compound; system; method; remark; result
Cu(100) slab, initially bare, with F surface coverage of 23.7 atoms per square nanometre; 1.01 nm² cell; rev-vdW-DF2//r²SCAN+rVV10; "a rebuilt layer, which a real surface needn't reach; r2SCAN+rVV10 missed its lab check on level shifts"; "surface work function 6.81 eV; ΔWF vs. unmodified surface 2.05 eV"
Rh(100) slab, initially bare, with Cl surface coverage of 20.9 atoms per square nanometre; 1.15 nm² cell; rev-vdW-DF2//r²SCAN+rVV10; "a rebuilt layer, which a real surface needn't reach; r2SCAN+rVV10 missed its lab check on level shifts; r2SCAN+rVV10's magnetism here may be an artefact"; "surface work function 7.03 eV; ΔWF vs. unmodified surface 1.65 eV"
Ir(100) slab, initially bare, with S surface coverage of 0.9 atoms per square nanometre; 1.18 nm² cell; r²SCAN+rVV10; this method missed its lab check on level shifts; "surface work function 5.64 eV; ΔWF vs. unmodified surface -0.09 eV"
adlayer of atomic Ni on Ni/Si-terminated NiSi(010) (axes b < a < c); 1.16 nm² cell; rev-vdW-DF2; -; "Φ at 0.9 adsorbates per nm² 5.04 eV; average Bader charge per adsorbate at a coverage of 0.9 nm⁻² -0.38 e"